Calculated properties

Task: estimate the PET-OMAD-S+D3(BJ) (machine-learned potential) result for monoclinic Ir2SbAsS2 (P2_1, #4).
Answer: minimum optical phonon frequency ω_min at the Γ point (imaginary modes negative) 108.3 cm^-1

Task: estimate the PBEsol result for SnSiO4 (C2221).
Answer: minimum optical phonon frequency ω_min at the Γ point (imaginary modes negative) 60.80 cm^-1

Task: estimate the LDA result for orthorhombic ordered NbAs0.5P0.5 (Imm2, #44).
Answer: minimum optical phonon frequency ω_min at the Γ point (imaginary modes negative) 162.3 cm^-1

Task: estimate the PET-OMAD-S (machine-learned potential) result for Li2RuSb2 (Cmcm).
Answer: minimum optical phonon frequency ω_min at the Γ point (imaginary modes negative) 19.80 cm^-1

Q: What does PBEsol give for tetragonal CoNiCdGe (P4mm, #99)?
A: The minimum optical phonon frequency ω_min at the Γ point (imaginary modes negative) is 98.00 cm^-1.

Task: estimate the PBE result for hexagonal HfWN2 (P-6m2, #187).
Answer: minimum optical phonon frequency ω_min at the Γ point (imaginary modes negative) 124.3 cm^-1

Q: What does PET-MAD-S 1.6+D3(BJ) (machine-learned potential) give for monoclinic Hf3ZrS5Se3 (Pm, #6)?
A: The minimum optical phonon frequency ω_min at the Γ point (imaginary modes negative) is 50.10 cm^-1.

Task: estimate the PET-OMat-S (machine-learned potential) result for tetragonal NaLiGaH2 (I4mm, #107).
Answer: minimum optical phonon frequency ω_min at the Γ point (imaginary modes negative) 109.2 cm^-1

Q: What does MACE-MPA-0+D3(BJ) (machine-learned potential) give for monoclinic Bi4InSbTe9 (Cm, #8)?
A: The minimum optical phonon frequency ω_min at the Γ point (imaginary modes negative) is 37.11 cm^-1.

Task: estimate the PBEsol result for monoclinic Ga2Al3NP4 (Cm, #8).
Answer: minimum optical phonon frequency ω_min at the Γ point (imaginary modes negative) 91.12 cm^-1

Q: What does PBEsol give for orthorhombic MgCdHgTe3 (Imm2, #44)?
A: The minimum optical phonon frequency ω_min at the Γ point (imaginary modes negative) is 26.12 cm^-1.

Q: What does PBE+D3(BJ) give for monoclinic SnGeS2Se2 (Pm, #6)?
A: The minimum optical phonon frequency ω_min at the Γ point (imaginary modes negative) is 73.82 cm^-1.